Within r²SCAN+rVV10, wurtzite AlN with substitutional Mg (8.33% of cations) and substitutional O (8.33% of anions) (unstressed, one Al44Mg4N44O4 SQS, +P to −P along the lowest unconstrained path located, 48 f.u. switched) is found to have a V/N_cation at the transition state of 21.38 Å^3, a (c/a)_TS of 1.611 and a calculated VBM–CBM gap (at the transition state) of 4.11 eV.

Within transition-state theory on r²SCAN+rVV10, the reaction HfCp(OMe)3 → Hf(OMe)3* + C5H5* (HfCp(OMe)3 = (cyclopentadienyl)trimethoxohafnium) on bare Mo(110) (1.12 nm² cell, gas at 10 Pa) (remark: this method missed its lab check on sticking probabilities; from a constrained structure, not a true saddle; with estimated vibrations) is found to have a log10 of the frequency factor for reaction of the adsorbed molecule in s⁻¹ at 250 °C of 12.4 and a log10 of the first-order rate constant for reaction of the adsorbed species, in s⁻¹, at 250 °C of 3.6.